Computed values

Formula & Symmetry & Case & Functional & Result \\
\hline
CaNiGeH & P4/nmm, #129 & wavelength: 633, thickness: 10 & PBEsol, for the best-conducting or the mean polarisation & lowest plasmon energy (best-conducting or mean polarization) 14.72 eV \\
PdBe4Zn & P63mc & - & r2SCAN & average volume per atom 9.7 A^3/atom \\
MgSiS4 & C2/m & - & r2SCAN & net magnetization 0.00 μB/atom \\
YThCCl2 & P3m1 & - & r²SCAN+rVV10 & crystallographic density D_x 5.85 g cm⁻³; decomposition energy ΔE_d (compound minus competing phases) 31 meV atom⁻¹; energy of cohesion 5.96 eV/atom; density of states at the Fermi level 0.42 per eV per atom \\